Simulation summary

compound; symmetry; case; functional; remark; electronic density of states near the Fermi level (within about 0.2 eV) [states/eV per atom]
AgCu2Sn; P-6m2; (11-20) surface, 6.1 Å film; r²SCAN; doubtful: the cells may differ in a second way, such as a distortion that only some of them made, so their differences needn't come from the stated change; 0.448
CaC2-type lanthanum dicarbide(110) surface; -; 16.8-Å-thick slab; r²SCAN; -; 0.335
CrFeB8; P2/m; (110) surface, 7.4 Å film; GGA-PBE; doubtful; 0.304
germanium diselenide; P-3m1, #164; atomically thin sheet, 1 layer thick; GGA-PBE; -; 0.303